reaction Rh(EtCp)(chd)* → Rh(cyclo[C(CHCH3)CHCHCHCH])(chd)* + H* on Rh(211) precovered with 1.1 (EtCp) per nm², 1.78 nm² cell, chd: 1,3-cyclohexadiene
functional: rev-vdW-DF2
remark: this method missed its lab check on clean surfaces' barriers; an adsorbate's ring lies on the surface, and has nearly left its metal; DFT didn't follow the whole path
reaction barrier measured from the adsorbed reactant: 0.67 eV

surface reaction TaCl(a) → Ta(a) + Cl(a) over Al-terminated Al3Ta(110) precovered by Al at 17.2 per nm², cell cross-section 1.4 nm^2
functional: rev-vdW-DF2
remark: this method missed its lab check on clean surfaces' barriers; the surface itself rearranges; an adsorbed state may be short-lived; a lower path, on which other bonds change too, may exist
transition-state energy relative to the separately adsorbed products: 0.12 eV

the 180° domain wall on (010) in polar orthorhombic (Pca21) Hf0.857Y0.071Nb0.071O2, with the tetragonal pattern reversed and the polar layers in register, which is locally Pbca, one random arrangement of 168 sites
functional: PBEsol on r²SCAN+rVV10 geometries
remark: not checked against measurements
domain wall energy: -37 mJ/m²
mean barrier for the wall to move one step, held flat, with oxygen crossing the cation plane: 265 mJ/m²

a-In–Ga–Zn–O with cation ratio In:Ga:Zn = 1:4:1, Zn atom (bonded to 4 O; 3.86 Å from the defect) at an O vacancy (charge +2; the missing O was bonded to 1 In, 1 Ga and 1 Zn; nearest metals Ga at 2.4 Å, Zn at 2.6 Å, In at 2.6 Å, Ga at 2.8 Å and Ga at 2.9 Å)
functional: r2SCAN
remark: not checked against measurements; a learned potential made the glass; without the cell's charged background, about 0.2 eV higher per unit of positive charge; with the core hole its sign may differ
ΔEB(Zn 1s, initial state) with respect to the pristine-film Zn average: 0.42 eV
initial-state Zn 1s core-level binding energy shift relative to the same atom in the defect-free structure: 0.10 eV

hydroxylated monoclinic ZrO2(-111) surface (4.5 bridging OH/nm²), surface O atom (bonded to H and Zr; accepting an H bond from N; 0.4 Å above the adsorbate-free surface's top heavy atom) beside intact adsorbed (3-aminopropyl)triethoxysilane, surface coverage 0.75 nm⁻²
functional: r²SCAN+rVV10
remark: a bond of the surface opens
d(O–H): 0.96 Å
d(O–Zr): 2.06 Å
H···acceptor distance of the hydrogen bond accepted from N: 1.82 Å

amorphous In-Ga mixed oxide with a molar In-to-Ga ratio of 1:1, O atom (neighbours Ga at 1.83 Å (which has 3 O), Ga at 1.86 Å (4 O), In at 2.31 Å (6 O); 2.58 Å from the defect) at an O vacancy holding one H (charge -1; as H on metal; the missing O was bonded to 1 In and 2 Ga; nearest metals Ga at 1.7 Å, In at 2.0 Å, Ga at 3.0 Å, Ga at 3.5 Å and Ga at 3.5 Å)
functional: LAK on r²SCAN geometries
remark: such values missed their lab check; a learned potential made the glass; it may ionize in a larger cell; metals trap two of the electrons, and in HSE06 such forms are almost never as stable as charge +1; includes a lasting rearrangement of the glass
¹⁷O quadrupolar coupling constant C_Q: 4.68 MHz
electric field gradient asymmetry parameter: 0.39

cubic hafnium monocarbide [Fm-3m], vacancy-mediated migration of Sn, substitutional on the Hf site, paired with V_Hf
functional: optB86b-vdW on r²SCAN geometries
remark: not checked against measurements; a lower resting form isn't counted
binding energy of the solute–vacancy pair (positive values mean binding): 1.51 eV

OSiMe3- and OH-terminated amorphous SiO2 (2.1 and 2.1 per nm², respectively), Cl atom (bonded to Hf; Cl-Hf 2.34 Å; one of 2 alike) of intact adsorbed HfCl4, surface coverage 0.69 nm⁻²
functional: HSE06 ΔSCF on r²SCAN+rVV10 geometries
remark: its lab check passed, but had no case like this; one small patch, and a learned potential made the glass; the surface is metastable, as it has a lower form
binding energy Eb of the chlorine 2p3/2 level with respect to the vacuum level of the surface without adsorbates (calibrated to one measured line): 203.63 eV

rearranged form of fluorinated rutile TiO2(110), with terminal F and bridging F, recoil ejection of F from the surface, individual trajectory of fluorine recoiling perpendicularly outward from the very top of the slab, initial kinetic energy 6.419 eV, 1 F–Ti bond to the surface, 0 K, 1.15 nm² cell
functional: r²SCAN molecular dynamics
kinetic energy of F along the surface normal at t = 7.01 fs: 4.73 eV
kinetic energy of F along the surface normal at t = 15.67 fs: 2.83 eV
kinetic energy of F along the surface normal at t = 26.98 fs: 1.63 eV
kinetic energy of F along the surface normal at t = 38.99 fs: 1.08 eV
kinetic energy of F along the surface normal at t = 56.27 fs: 0.80 eV

PtClF5···SiCl3F product complex formed by gas-phase ligand exchange between PtF6 and SiCl4, 2S+1 = 3
functional: ωB97M-V//ωB97X-D3(BJ)
remark: not checked against measurements; strong spin-orbit coupling is left out
enthalpy relative to the separated reactants at 298 K: -172.3 kJ mol⁻¹

zincblende zinc(II) selenide [F-43m], V_Se-N_Se complex, charge +1, Cs symmetry, local vibrational mode: the 3rd highest of 4, mainly a stretch of Zn-N
functional: r2SCAN
remark: the structure may be metastable in r2SCAN
fractional contribution of the defect's nitrogen atom to the kinetic energy of the mode: 0.91
fraction of the mode's kinetic energy on a Zn atom 1.99 Å from the defect's N atom: 0.06
angle between ⟨111⟩ and the displacement of the defect N atom: 9 °

amorphous InGaZnO4 slab bearing 6.9 OH per square nanometer of surface, band of the O-H stretch of OH bonded to Ga (one mode per cell) at the reacting site before the step O-H* + HfCl4 → O-HfCl3* + HCl, supercell cross-section 1.2 nm²
functional: PBEsol
remark: not checked against measurements; one small patch, and a learned potential made the glass; rough, from few k-points
in-plane infrared intensity Ix + Iy per cell: 14 km/mol

near-interface O vacancy in GeO2/Ge(001), 2.1 Å into the amorphous GeO2 from interface 1, total charge 0, reaction: Ge-Ge + HF → Ge-F + H-Ge
functional: r2SCAN
remark: one path at one site in one model; the reactants have a lower arrangement; only H's modes are counted; not checked against measurements
change in forward barrier height due to zero-point energy, for hydrogen: -0.154 eV
zero-point energy correction to the forward activation energy, with deuterium: -0.109 eV
ΔZPE‡_rev (H): -0.106 eV
zero-point correction to the reverse barrier with deuterium: -0.075 eV
zero-point energy of the products minus that of the reactants, with hydrogen: -0.047 eV
zero-point energy contribution to ΔE of reaction, with deuterium: -0.034 eV

WC [P-6m2], interstitial B, under 1 bar each of B2H6 and H2, if no compound forms
functional: PBEsol on rescaled r²SCAN geometries
remark: not checked against measurements
log₁₀ ceq (dissolved B atoms per host atom, T = 100 °C): -3.4

bare NiSi(010), in the setting Pnma, whose b is the shortest axis, C atom (in C4H9S; bonded to 2 H and 2 C; one of 2 alike) of reacted BuSH (split into C4H9S (on Si) and H (on Si)), coverage 0.89 per nm²
functional: r²SCAN on r²SCAN+rVV10 geometries
remark: the thin slab distorts; the surface is metastable, as it has a lower form; other products may be lower
ground-state Bader charge of C: 0.07 e
max–min spread in initial-state C 1s chemical shifts among like atoms: 0.26 eV

Si–N bond-breaking reaction between H2F3⁻ and a cluster mimicking silicon nitride (Si(NH2)2(OH)-NH2) under aqueous conditions, microsolvated by 3 extra waters, 1 mol/L etchant, associative route, not the most favorable path found
functional: DLPNO-CCSD(T)/CBS//B3LYP-D4 plus ωB97M-V/SMD solvation
remark: this method missed its lab check; ωB97M-V's Si-N barriers are far below those from measured etch rates
ΔG‡ at 25 °C (maximum rise in G from the reactants or any prior minimum): 35.5 kJ mol⁻¹